crystal & symmetry & method & result \\
\hline
CsBiSe₂ & R3m, #160 & r2SCAN+rVV10 shifted to the HSE06 gap & refractive index at long wavelengths 2.93; electronic permittivity 8.60; refractive index at 589 nm 3.48; birefringence at long wavelengths 0.232; birefringence at 589 nm 0.468; onset of direct absorption at 1 per μm 2.26 eV \\
Eu8In3 & P-1 & r2SCAN & formation energy -0.40 eV/atom \\
YPd2Sn & P21/m & r2SCAN & elastic constant (C44) 51.9 GPa; elastic constant (C55) 22.9 GPa; elastic constant (C66) 26.6 GPa; elastic constant (C15) 27.2 GPa; elastic constant (C25) 1.4 GPa; elastic constant (C35) 19.4 GPa \\
C₁₆H₁₈N₂Zn & P1̄, #2 & r2SCAN+rVV10 & electron mass (at 15° from c) 7.8 m_e; electron mass (at 25° from [110]) 12 m_e; electron mass (at 23° from [1−10]) 23 m_e \\
GaAl₄Sb₅ & Imm2, #44 & r2SCAN+rVV10 & mean Bader basin volume (Ga) 20.5 Å³; mean Bader basin volume (Al) 10.1 Å³; mean Bader basin volume (Sb) 45.9 Å³ \\
Ac(CN₂)F & Cmcm, #63 & r2SCAN & mean Bader basin volume (Ac) 21.1 Å³; mean Bader basin volume (C) 5.9 Å³; mean Bader basin volume (N) 15.5 Å³; mean Bader basin volume (F) 14.4 Å³ \\
Mg₆RhSb₂ & P6̄2m, #189 & r2SCAN & resistivity times mean free path along worst axis 19.2 ×10⁻¹⁶ Ω m² \\
LiTlGeF6 & P312 & r2SCAN shifted to the HSE06 gap+SOC & refractive index at long wavelengths 1.53; electronic permittivity 2.34; refractive index at 589 nm 1.55; birefringence at long wavelengths 0.008; birefringence at 589 nm 0.007; Abbe number 43 \\
copper(I) tetracyanoborate & P4̄3m, #215 & HSE06 & calculated band gap 4.83 eV \\
Mn2Al3 & P4132 & r2SCAN & bulk modulus 84 GPa \\
CsAg₃F₆ & P1, #1 & r2SCAN shifted to the HSE06 gap & refractive index at 589 nm (at 46° from b) 2.26; refractive index at 589 nm (at 45° from c) 2.55; refractive index at 589 nm (at 44° from a) 3.88 \\
CePd₅Ge₃ & Pnma, #62 & r2SCAN & net magnetic moment 0.12 μB/atom \\
W3Mn8Al & P3m1 & r2SCAN & log moment slope with log volume 2.65; hydrostatic bulk modulus 121 GPa \\
YAuZn & P6̄2m, #189 & r2SCAN & interband ε2 (3 eV) 8.5; interband ε2 (5 eV) 6.9 \\
BaIn & Pmma, #51 & r2SCAN & field gradient Vzz (Ba) -3.06 ×10²¹ V/m²; field gradient's asymmetry (Ba) 0.59; quadrupole coupling size (Ba) 17.4 MHz; highest NQR line (Ba) 9.21 MHz; field gradient Vzz (In) 5.63 ×10²¹ V/m²; field gradient's asymmetry (In) 0.89 \\
MnIrAsO6 & P-31c & r2SCAN & mean spins with what they induce (Mn) 3 μB \\